First-principles data

formula  space group  method  excess of the least direct gap over the band gap by DD-r2SCANH [eV]
cesium copper selenide (CsCu$_{3}$Se$_{2}$)  C2/m, monoclinic  DD-r2SCANH with spin-orbit coupling  0.00